Simulation summary

Within r2SCAN+U, Fe(OH)Cl [Cc] is found to have a formation enthalpy of -1.26 eV atom⁻¹.

Within r²SCAN, Rb2BaHfO4 [P2/c, no. 13] is found to have a magnetization M of 0.00 μB/atom.

In experiments on Mn2GeO4 (Pnma), the density is 4.79 g/cm³ (α, olivine type, X-ray density). Within r²SCAN, Mn2GeO4 [Pnma, no. 62] is found to have a mass per unit volume of 4.84 g/cm^3 and a cohesive energy (E_coh) of 5.00 eV atom⁻¹.

Within r²SCAN, FeRh8 [I4/mmm, no. 139] is found to have a formation enthalpy of -0.02 eV atom⁻¹.

Within r2SCAN+D4, As2I4 [P-1, no. 2] is found to have a formation enthalpy of -0.17 eV atom⁻¹.

Within r²SCAN, NaNbO2 [P63/mmc] is found to have a high-frequency dielectric constant ε∞ (r2SCAN) of 7.74.

Within r²SCAN, PuMn2Ge2 [I4/mmm, no. 139] is found to have a magnetization M of 0.00 μB/atom.

Within r²SCAN, La2ReO5 [C2/m] is found to have a volume of 15.1 Å^3/atom.

Re3S2Br5 [I4] (no spin) was studied in GGA-PBE, where its volume equals 36.9 Å^3/atom.

PaSe2Cl [Pm, no. 6] was studied in optB86b-vdW, where its formation enthalpy equals -1.51 eV atom⁻¹.

Within HSE, Sr2LuTaO6 [P2_1/c, no. 14] is found to have a formation enthalpy of -3.29 eV atom⁻¹.

Within r2SCAN+rVV10, VNiSb [F-43m] is found to have a formation enthalpy of -0.22 eV atom⁻¹.

BaBiO2Cl [Cmcm, no. 63] was studied in r2SCAN+rVV10, where its magnetization M equals 0.00 μB/atom.

CsPdF5 [P-1, no. 2] was studied in r2SCAN+rVV10, where its formation enthalpy equals -2.06 eV atom⁻¹.

Within r²SCAN, CeSn4As5 [R-3m, no. 166] (remark: the magnetic order is undecided) is found to have a magnetization M of 0.10 μB/atom.

Within r2SCAN+rVV10, LiCuI2 [P3m1, no. 156] is found to have a magnetization M of 0.00 μB/atom.

Within PBE0, KIF6 [F-43m, no. 216] is found to have a formation enthalpy of -1.84 eV atom⁻¹.

Within r²SCAN, Ti3CrC4 [Pm-3m, no. 221] is found to have a formation enthalpy of -0.66 eV atom⁻¹.

Within r2SCAN+U, Ba3Ni2NbO9 [R3m, no. 160] is found to have a formation enthalpy of -2.38 eV atom⁻¹.

Within r²SCAN, CaBe3O4 [C2, no. 5] is found to have a formation enthalpy of -2.84 eV atom⁻¹.

Within GGA-PBE, ScPdIn [P-62m, no. 189] is found to have a mass per unit volume of 7.45 g/cm^3, an E_hull (compound itself excluded from the hull) of -21 meV/atom, a cohesive energy (E_coh) of 4.12 eV atom⁻¹ and a density of states at the Fermi level of 0.84 per eV per atom.

Within r2SCAN+U, LiCo2CrO4 [C2/m, no. 12] is found to have a formation enthalpy of -1.78 eV atom⁻¹.

CoAsO4 [P2_1/c, no. 14] (non-spin-polarized) was studied in r2SCAN+U, where its B0 equals 248 GPa.

Within PBE+U, FeF3 [Immm] is found to have a magnetization M of 0.00 μB/atom.